Calculated properties

Compound & System & Theory & Remark & Result \\
\hline
interstitial lithium impurity at the film-substrate interface of Si0.5Ge0.5 on Si(110) & 1.19×10¹⁴ cm⁻² & HSE06 & the alloy is an ordered stand-in & relative energy of an interstitial in bulk silicon (main interface site as zero) 0.09 eV; energy change on moving from the main interface site to an interstitial site in the interface 0.00 eV; ΔE (main interface site → interstitial site in bulk Si0.5Ge0.5) -0.01 eV \\
Ti in place of Ni at the interface of NiGe(010) on Ge(001) & 1.55×10¹⁴ per cm² & HSE06 & an idealized interface; the same calculation in r2SCAN failed its lab check & ΔE (substituting for Ni in NiGe atomic layer 2, relative to the main interface site) 0.00 eV; energy at the Ni site in bulk NiGe relative to the main interface site 0.97 eV \\
C49-TiSi2(010)//Si0.5Ge0.5(001) interface, S on Ge/Si site & 1.62×10¹⁴ cm⁻² & HSE06 & a nearly equal site gives another shift; a lone dopant may differ; an idealized interface; the same calculation in r2SCAN failed its lab check & energy at the Ge site in bulk Si0.5Ge0.5 relative to the main interface site 3.23 eV; energy of the impurity replacing Si in the third atomic layer of Si0.5Ge0.5 with respect to the main interface site 1.91 eV; E(X_Si, first atomic layer of C49-TiSi2) − E(X, main interface site) 0.00 eV; site energy of the impurity at a bulk Si lattice site in C49-TiSi2 with respect to the main interface site 2.61 eV \\
C_Si at the graded SiO2/Si(001) interface & 1.69×10¹⁴ cm⁻² & r²SCAN & energies inside the oxide are probably several eV too high; an idealized interface; this method failed its lab check & energy at the O site in bulk SiO2 relative to the main interface site 2.59 eV \\
Zr substituting for Co at the CoSi2(001)/Si(001) interface with a half monolayer of Co & 1.69×10¹⁴ cm⁻² & r²SCAN & another sort of site lies lower; the contact is strongly strained; a lone dopant may differ; an idealized interface; this method failed its lab check & relative energy of an interstitial in bulk silicon (main interface site as zero) 2.98 eV; E(X_Co, interface) − E(X, main interface site) 0.00 eV; energy change on moving from the main interface site to an interstitial site in the interface -0.76 eV; total energy with the impurity replacing Co in the first atomic layer of CoSi2 minus that with it at the main interface site 0.97 eV; energy at the Co site in bulk CoSi2 relative to the main interface site 2.17 eV; ΔE (main interface site → interstitial site in bulk CoSi2) 0.96 eV \\
Si0.5Ge0.5/Si(001) heterostructure with an interfacial Ge or Si atom replaced by B & 1.69×10¹⁴ cm⁻² & r²SCAN & the alloy is an ordered stand-in & E(Si site, interior of Si) − E(main interface site) 0.17 eV; relative energy ΔE (Si site, Si atomic layer 6, main interface site = 0) 0.14 eV; dopant energy on the Si lattice site in the third Si atomic layer from the interface, relative to the primary interface site 0.08 eV; relative energy (Si site in the 2nd Si atomic layer vs. main interface site) 0.05 eV; relative energy when substituting for Si in the first Si atomic layer (main interface site = 0) 0.06 eV; total energy with the impurity replacing Si in the first atomic layer of Si0.5Ge0.5 minus that with it at the main interface site 0.00 eV \\
zinc replacing germanium or silicon at the interface between the Ge layer and the Si0.25Ge0.75(001) substrate & 1.59×10¹⁴ cm⁻² & HSE06 & the alloy is an ordered stand-in & energy at the Si site in bulk Si0.25Ge0.75 relative to the main interface site 0.15 eV; relative energy when substituting for Ge in the first Ge atomic layer (main interface site = 0) 0.02 eV; relative energy (Ge site in the 2nd Ge atomic layer vs. main interface site) 0.00 eV; E(Ge site, interior of Ge) − E(main interface site) -0.05 eV \\
Bi_Si at the 7-fold CoSi2/Si(001) interface & 1.69×10¹⁴ cm⁻² & HSE06 & the contact is strongly strained; an idealized interface; the same calculation in r2SCAN failed its lab check & E(Si site, interior of Si) − E(main interface site) 0.66 eV; dopant energy on the Si lattice site in the third Si atomic layer from the interface, relative to the primary interface site 0.00 eV; energy at the Si site in bulk CoSi2 relative to the main interface site 1.71 eV \\
C in place of Si at the interface of ZrSi2(010) on Si(001) & 1.69×10¹⁴ per cm² & HSE06 & another sort of site lies lower; the contact is strongly strained; a lone dopant may differ; an idealized interface; the same calculation in r2SCAN failed its lab check & E(Si site, interior of Si) − E(main interface site) 0.14 eV; dopant energy on the Si lattice site in the third Si atomic layer from the interface, relative to the primary interface site 0.17 eV; relative energy when substituting for Si in the first Si atomic layer (main interface site = 0) 0.00 eV; energy change on moving from the main interface site to an interstitial site in the interface -0.45 eV; energy at the Si site in bulk ZrSi2 relative to the main interface site 1.51 eV \\
Si0.5Ge0.5/Si(110) heterostructure with an interfacial Ge or Si atom replaced by Sn & 1.19×10¹⁴ cm⁻² & HSE06 & the alloy is an ordered stand-in & E(Si site, interior of Si) − E(main interface site) 0.01 eV; dopant energy on the Si lattice site in the third Si atomic layer from the interface, relative to the primary interface site 0.00 eV; relative energy when substituting for Si in the first Si atomic layer (main interface site = 0) 0.00 eV; energy at the Si site in bulk Si0.5Ge0.5 relative to the main interface site 0.02 eV \\
O in an interstitial site at the interface between TiSi(010) and the Si(110) substrate & 1.59×10¹⁴ cm⁻² & r²SCAN & a nearly equal site gives another shift; the contact is strongly strained; an idealized interface; this method failed its lab check & relative energy of an interstitial in bulk silicon (main interface site as zero) 0.38 eV; energy change on moving from the main interface site to an interstitial site in the interface 0.00 eV; ΔE (main interface site → interstitial site in bulk TiSi) 1.69 eV; energy at the Si site in bulk TiSi relative to the main interface site 1.73 eV \\
Sb on the shared Ge/Si sublattice at the interface of NiSi0.5Ge0.5(10-1) with Si0.5Ge0.5(111) & 1.88×10¹⁴ cm⁻² & r²SCAN & a nearly equal site gives another shift; an idealized interface; this method failed its lab check & total energy with the impurity replacing Si in the first atomic layer of NiSi0.5Ge0.5 minus that with it at the main interface site 0.01 eV; energy at the Ge site in bulk NiSi0.5Ge0.5 relative to the main interface site 0.53 eV \\
substitutional C on the As site at the As-terminated Al(001)/GaAs(001) interface & 1.56×10¹⁴ cm⁻² & r²SCAN & an idealized interface; this method failed its lab check on Si and Ge & energy at the As site in bulk GaAs relative to the main interface site 0.75 eV; energy at the As site in the seventh atomic layer of GaAs relative to the main interface site 0.65 eV; energy of the impurity replacing As in the third atomic layer of GaAs with respect to the main interface site 0.35 eV; total energy with the impurity replacing As in the first atomic layer of GaAs minus that with it at the main interface site 0.00 eV \\
Se in place of Ge or Si at the interface of Si0.5Ge0.5 on Si(111) & 1.95×10¹⁴ per cm² & r²SCAN & the alloy is an ordered stand-in & E(Si site, interior of Si) − E(main interface site) -0.01 eV; relative energy ΔE (Si site, Si atomic layer 6, main interface site = 0) -0.01 eV; dopant energy on the Si lattice site in the third Si atomic layer from the interface, relative to the primary interface site 0.00 eV; relative energy when substituting for Si in the first Si atomic layer (main interface site = 0) 0.02 eV; energy at the Si site in bulk Si0.5Ge0.5 relative to the main interface site 0.12 eV; energy at the Ge site in bulk Si0.5Ge0.5 relative to the main interface site 0.02 eV \\
F as an interstitial at the interface of C54-TiSi2(010) on Si(001) & 1.35×10¹⁴ per cm² & HSE06 & another sort of site lies lower; the contact is strongly strained; an idealized interface; the same calculation in r2SCAN failed its lab check & relative energy of an interstitial in bulk silicon (main interface site as zero) 1.50 eV; energy change on moving from the main interface site to an interstitial site in the interface 0.00 eV; E(X_Ti, interface) − E(X, main interface site) -0.73 eV; ΔE of the interstitial in bulk C54 TiSi2, referenced to the main interface site 2.28 eV \\
N in place of C at the interface of Ti3SiC2(0001) on 4H-SiC(0001) & 3.05×10¹⁴ per cm² & r²SCAN & an idealized interface; this method failed its lab check on Si and Ge & energy cost of moving the impurity from the main interface site to an C site deep inside the 4H polytype of SiC 2.07 eV; substitutional impurity energy on the C site in the sixth atomic layer of 4H-SiC, relative to the main interface site 1.88 eV; ΔE(X_C, 4th atomic layer of 4H-SiC) vs. main interface site 1.63 eV; relative energy of a dopant substituting for C in the 2nd atomic layer of 4H-SiC (main interface site = 0) 1.20 eV; ΔE (substituting for C in Ti3SiC2 atomic layer 2, relative to the main interface site) 0.00 eV; energy at the C site in bulk Ti3SiC2 relative to the main interface site 0.06 eV \\
NiSi0.5Ge0.5(010)/Si0.5Ge0.5(001) interface with Sc substituted for Ni & 1.62×10¹⁴ cm⁻² & HSE06 & another sort of site lies lower; a lone dopant may differ; an idealized interface; the same calculation in r2SCAN failed its lab check & ΔE (substituting for Ni in NiSi0.5Ge0.5 atomic layer 2, relative to the main interface site) 0.00 eV; energy of the impurity replacing Ge in the third atomic layer of NiSi0.5Ge0.5 with respect to the main interface site 0.18 eV; energy at the Ni site in bulk NiSi0.5Ge0.5 relative to the main interface site 1.55 eV \\
H_i at the Au(001)/InP(001) interface & 1.43×10¹⁴ cm⁻² & HSE06 & an idealized interface; the same calculation in r2SCAN failed its lab check on Si and Ge & ΔE (main interface site → interstitial site in bulk InP) 1.51 eV; energy change on moving from the main interface site to an interstitial site in the interface 0.00 eV; relative energy of an interstitial in bulk gold (main interface site as zero) 0.65 eV \\
(001)-oriented IrSi contact on (111)-oriented silicon, with boron substituted for silicon at the interface & 1.3×10¹⁴ cm⁻² & HSE06 & another sort of site lies lower; the contact is strongly strained; an idealized interface; the same calculation in r2SCAN failed its lab check & E(Si site, interior of Si) − E(main interface site) 0.60 eV; dopant energy on the Si lattice site in the third Si atomic layer from the interface, relative to the primary interface site 0.39 eV; relative energy when substituting for Si in the first Si atomic layer (main interface site = 0) 0.00 eV; energy at the Si site in bulk IrSi relative to the main interface site 1.50 eV \\
(212)-oriented NiSi contact on (001)-oriented silicon, with germanium substituted for silicon at the interface & 1.69×10¹⁴ cm⁻² & HSE06 & the contact is strongly strained; an idealized interface; the same calculation in r2SCAN failed its lab check & E(Si site, interior of Si) − E(main interface site) 0.05 eV; dopant energy on the Si lattice site in the third Si atomic layer from the interface, relative to the primary interface site 0.00 eV; relative energy (Si site in the 2nd Si atomic layer vs. main interface site) 0.02 eV; energy at the Si site in bulk NiSi relative to the main interface site 0.39 eV \\
Pt in place of Ti at the interface of TiGe2(010) on Ge(001) & 1.24×10¹⁴ per cm² & HSE06 & another sort of site lies lower; the contact is strongly strained; an idealized interface; the same calculation in r2SCAN failed its lab check & energy change on moving from the main interface site to an interstitial site in the interface -0.01 eV; total energy with the impurity replacing Ti in the first atomic layer of TiGe2 minus that with it at the main interface site 0.00 eV; energy at the Ti site in bulk TiGe2 relative to the main interface site 1.75 eV \\
platinum substitution for nickel at the NiGe(101)/Ge(111) interface & 1.79×10¹⁴ cm⁻² & r²SCAN & an idealized interface; this method failed its lab check & E(Ge site, interior of Ge) − E(main interface site) 1.60 eV; ΔE (substituting for Ni in NiGe atomic layer 2, relative to the main interface site) 0.00 eV; energy at the Ni site in bulk NiGe relative to the main interface site 0.28 eV \\
germanium replacing silicon at the interface of TiC(111) with 4H-SiC(000-1) & 3.05×10¹⁴ cm⁻² & r²SCAN & an idealized interface; this method failed its lab check on Si and Ge & energy cost of moving the impurity from the main interface site to an Si site deep inside the 4H polytype of SiC -0.03 eV; substitutional impurity energy on the Si site in the sixth atomic layer of 4H-SiC, relative to the main interface site -0.03 eV; ΔE(X_Si, 4th atomic layer of 4H-SiC) vs. main interface site 0.00 eV; relative energy of a dopant substituting for Si in the 2nd atomic layer of 4H-SiC (main interface site = 0) 0.11 eV \\
In on the shared Ge/Si sublattice at the interface of NiSi0.5Ge0.5(010) with Si0.5Ge0.5(001) & 1.62×10¹⁴ cm⁻² & r²SCAN & an idealized interface; this method failed its lab check & energy at the Ge site in bulk Si0.5Ge0.5 relative to the main interface site 1.05 eV; energy at the Si site in bulk Si0.5Ge0.5 relative to the main interface site 0.98 eV; energy at the Si site in the seventh atomic layer of Si0.5Ge0.5 relative to the main interface site 0.98 eV; energy of the impurity replacing Ge in the third atomic layer of Si0.5Ge0.5 with respect to the main interface site 0.79 eV; total energy with the impurity replacing Si in the first atomic layer of Si0.5Ge0.5 minus that with it at the main interface site 0.30 eV; total energy with the impurity replacing Ge in the first atomic layer of Si0.5Ge0.5 minus that with it at the main interface site 0.09 eV \\